Computed values

The neutral $\mathrm{V_{Ti}}$ defect (14-fold site) in Ti$_6$Al$_2$P (P$\bar{6}$2m) (54-atom cell) was studied in r2SCAN (remark: doubtful: the result may have an error that comes from the set-up or the analysis), where its average outward displacement of the defect's nearest neighbors equals -0.123 Å. A thin (100)-oriented layer of CaCo$_2$P$_2$ (about 8 Å thick (on the ordered crystal's own axes), with Sr for the outermost Ca) was studied in PBEsol, where its E$_{vac}$ − E$_F$ equals 3.50 eV. Within r²SCAN+rVV10, a (100)-oriented surface of V$_4$FeGe$_3$ (I4/mcm) (9.4 Å film) (remark: doubtful) is found to have a total magnetic moment per atom of 0.53 μ_B/atom. Within HSE06, a thin (001)-oriented layer of CaTiF$_6$ (about 8 Å thick, with Br for the outermost F) is found to have a calculated energy band gap of 4.05 eV. A thin (11$\bar{2}$0)-oriented layer of NiAuIn$_2$ (about 8 Å thick, with Sn for the outermost In) was studied in PBEsol, where its density of states within about 0.2 eV of the Fermi energy equals 0.553 states/eV per atom. CuGeAsSe (R3m) was studied in HSE06, where its density of states within about 0.4 eV of the Fermi energy equals 0.059 states/eV per atom. The neutral $\mathrm{V_{Si}}$ defect (site 1 of 8) in SnSi$_8$C (Cm) (30-atom cell) was studied in BLYP, where its density of states within about 0.4 eV of the Fermi energy equals 0.289 states/eV per atom. Within optB88-vdW, the neutral $\mathrm{H_{i}}$ defect in Be$_{12}$Au (I4/mmm) (52-atom cell) is found to have a density of states within about 0.4 eV of the Fermi energy of 0.226 states/eV per atom.